First-principles data

## wurtzite AlN in P63mc, Sb on N's site, charge -1, spin 1/2, about Cs symmetry, nucleus: Al with 3 N at 1.92 to 1.93 Å, 1 Sb at 2.41 Å and 2 Al at 2.61 to 2.63 Å, with the most spin
PBEsol on HSE06 geometries results
remark: the isotropic part lacks core polarization
isotropic ²⁷Al hyperfine coupling a: 272 MHz
axial ²⁷Al hyperfine coupling b (A∥ = a + 2b): 23.4 MHz